First-principles data

According to DFT (r2SCAN), an O atom (bonded to 2 In and 1 Ga; 3.24 Å from the defect) at interstitial H (charge -1; as a hydroxyl; nearest metals Zn at 2.3 Å, Ga at 2.3 Å, In at 2.6 Å, In at 2.8 Å and In at 2.8 Å) in low-density a-InGaZnO₄ model with ρ = 4.75 g·cm⁻³ (remark: not checked against measurements; a learned potential made the glass; it may ionize in a larger cell; metals trap two of the electrons, and in HSE06 such forms are almost never as stable as charge +1; includes a lasting rearrangement of the glass; without the cell's charged background, about 0.2 eV higher per unit of positive charge; with the core hole its sign may differ) has an initial-state O 1s core-level binding energy shift relative to the O average in the defect-free film of -0.61 eV and an initial-state O 1s core-level binding energy shift relative to the same atom in the defect-free structure of -0.78 eV.